Computed values

crystal	case	theory	remark	principal ⁷⁵As hyperfine value (smallest in size) [MHz]	principal ⁷⁵As hyperfine value (middle in size) [MHz]	principal ⁷⁵As hyperfine value (largest in size) [MHz]
zinc-blende GaAs	zinc–vacancy complex (ZnGa–VAs), charge +1, spin 1/2, about Cs symmetry, nucleus: As with 4 Ga at 2.45 to 2.47 Å, 2.46 Å from the atom with the most spin, mean of 2 alike	HSE	this charge is never the stable one; the isotropic part lacks core polarization; in a test radical the isotropic part was over 25% off the all-electron value	16.8	20.1	56.1